Simulation summary

Calculations on tetragonal LiSi (space group I4₁/a) with DFT-r2SCAN yield a mean Bader charge on lithium atoms of 0.86 e and a mean Bader charge on silicon atoms of -0.86 e.